Calculated properties

With r2SCAN+U, we obtain for the (111) face of Zn2Ni3O8 (zinc nickel oxide) (P4332, #212) (NM calculation) (remark: may be polar) a surface energy of 1.63 J/m2.
Calculations on the (0001) surface of KLiLu2O4 (P-3m1) with DFT (r2SCAN) (remark: may be polar) yield a surface energy of 2.13 J/m2.
Calculations on the (131) face of Zr3W2N8 (zirconium tungsten nitride) (Cmce, #64) with DFT (r2SCAN) yield a surface energy of 1.33 J/m2.
Calculations on the alpha-zinc molybdate (01-1) surface with DFT (r2SCAN) yield a surface energy of 0.31 J/m2.
Calculations on the ScSbTe (101) surface (P4/nmm, #129) with r2SCAN+rVV10 yield a surface energy of 0.61 J/m2.
With DFT (r2SCAN), we obtain for the (11-24) face of CsBaSb (cesium barium antimonide) (P63/mmc, #194) a surface energy of 0.28 J/m2.
With r2SCAN+rVV10, we obtain for the (10-3) surface of LaInSb2 (P21/m) a surface energy of 0.76 J/m2.
With r2SCAN+rVV10, we obtain for the (021) face of Sr3Bi2O (strontium bismuth oxide) (Cmcm, #63) (remark: perhaps lowered by a distortion) a surface energy of 0.69 J/m2.